First-principles data

Crystal, System, Method, Remark, Ti 2p3/2 core-electron binding energy (CEBE) from EF on a scale anchored to one measured line [eV]
bare TiN (100) substrate, "surface Ti atom (bonded to 5 N, and to As of the adsorbate; 0.1 Å below the adsorbate-free surface's top heavy atom) beside intact adsorbed AsH3, coverage 0.86 per nm²", r2SCAN ΔSCF on r2SCAN+rVV10 geometries, "its lab check passed, but had no case like this; its calibration, in a metal, may not carry over", 454.76
bare C54-TiSi2(001), "surface Ti atom (bonded to 8 Si, and to Cl of the adsorbate; 0.1 Å above the adsorbate-free surface's top heavy atom) beside intact adsorbed AlMe2Cl, coverage 0.64 per nm²", r2SCAN ΔSCF on r2SCAN+rVV10 geometries, "its lab check passed, but had no case like this; the thin slab distorts; the surface is metastable, as it has a lower form; its calibration, in a metal, may not carry over; at best metastable, as a reacted form is lower", 454.10